compound & symmetry & system & functional & density of states within about 0.2 eV of the Fermi level [states/eV per atom] \\
\hline
CdZnSi & P-6m2 & at 4 GPa & SCAN & 0.325 \\